RPBE on r2SCAN+rVV10 geometries run on MFM capacitor at V = 0 (film: Pca21 Hf0.5Zr0.5O2 (001), both electrodes: RuO2 (100) with O termination), 8 cation planes thick, ordered alloy, rutile RuO2 strained to fit the film, abrupt single-domain model, polarization counted from cubic fluorite, with 1/2 H added for each outermost cation at its top interface (remark: not checked against measurements; an electrode reconstructed; sensitive to spin) finished: interface-averaged electron Schottky barrier in the up-polarized state minus that in the down-polarized state = 0.35 eV
HSE06-D3(BJ)//r2SCAN+rVV10 run on β-Si3N4(0001) (NH2: 6.0/nm², NH: 6.0/nm²), reaction N-H* + Ta(NtBu)(NEt2)3 → N-Ta(NHtBu)(NEt2)3* (addition across a double bond), periodic cell with a 1.50 nm² cross section (remark: not checked against measurements) finished: reaction barrier with respect to the adsorbed initial state = 1.83 eV, transition-state energy relative to the separated reactants = 0.75 eV, reverse barrier height = 0.38 eV, overall ΔE‡ (greatest rise from any state to any that follows it) = 1.83 eV
r2SCAN+rVV10 run on adsorbate-free Pd(111), surface Pd atom (bonded to 9 Pd, and to Si of the adsorbate; 0.1 Å above the adsorbate-free surface's top heavy atom) beside reacted SiHMe3 (split into C3H9Si (on Pd) and H (on Pd)), areal coverage of 0.95 per square nanometer (remark: other products may be lower) finished: shortest Pd–Pd bond length = 2.74 angstrom, largest bonded Pd–Pd distance = 2.80 angstrom, bond length between surface Pd and adsorbate Si = 2.31 angstrom
hybrid DFT (HSE06) run on O interstitial near the Si(001) interface with Al2O3, 1.9 Å into the Si from interface 2, lower (001) face of Si against Al2O3, bonded to 2 Si at charge 0 and to 2 Si at charge -2 (remark: one site in one model; one charge is only metastable; its rebonding leaves an atom further out short of a bond; its depth differs with its charge; this method missed its lab check; includes rebonding) finished: 1D configuration coordinate offset ΔQ, charge states 0/-1 = 16.7 amu^½ Å